formula  space group  functional  result
CsThS3  C2/m  HSE06  calculated band-gap energy 2.68 eV
Sr2Cu5Ge3  Ibam  r²SCAN  unscreened plasma energy of the conduction electrons 3.31 eV; minimum principal-axis bare plasma energy ħω_p,min 3.10 eV; ħω of the lowest plasmon 13.15 eV; −ε_1/ε_2 at 633 nm 0.60; opaque-surface solar absorptance α_sol 37 %; fraction of daylight transmitted by a 10-nm-thick film 38 %
NH4NaS  R-3m  HSE06  calculated band-gap energy 4.12 eV
AcTh2GeN5  I4/mcm  r²SCAN  distance between the nearest germanium and nitrogen atoms 1.87 Å; distance between the nearest thorium and nitrogen atoms 2.35 Å; distance between the nearest actinium and nitrogen atoms 2.87 Å